Simulation summary

## PbHgZn2S4 (R3m)
r2SCAN+rVV10 results
volume: 24.0 Å³/atom

## tetragonal CuGe2PdSr (I-4m2), 16 GPa
r2SCAN results
volume: 16.8 Å³/atom

## monoclinic ordered Zr0.75Hf0.25Si (Pm)
MACE-MPA-0 (machine-learned potential) results
volume: 17.5 Å³/atom

## trigonal HfN3Sc2 (P-3m1)
rMS-RPBEl results
volume: 11.6 Å³/atom

## rhombohedral nickel trifluoride (R-3c)
BLYP results
volume: 11.5 Å³/atom

## orthorhombic InS3Sb (Pnma)
PBEsol results
volume: 23.2 Å³/atom

## tetragonal CuMg2Pt (P4/mmm)
PET-MAD-S 1.6 (machine-learned potential) results
remark: doubtful: it relaxed to a cell whose proportions differ from the given one's by over 8%
volume: 15.3 Å³/atom

## trigonal Cu3FeN6Si6 (P-31m)
PBEsol results
volume: 18.8 Å³/atom

## trigonal Ca2MgO3 (P-3m1)
HSE06 results
volume: 12.3 Å³/atom

## rhombohedral As2Cd2O8Sr (R-3)
SevenNet-l3i5 (machine-learned potential) results
volume: 13.6 Å³/atom

## monoclinic Pt2Si2Zn (C2/m)
WC results
volume: 16.1 Å³/atom

## tetragonal InNb5 (P4/mmm), biaxially strained by +3.6% in the (001) plane
PBEsol results
volume: 18.8 Å³/atom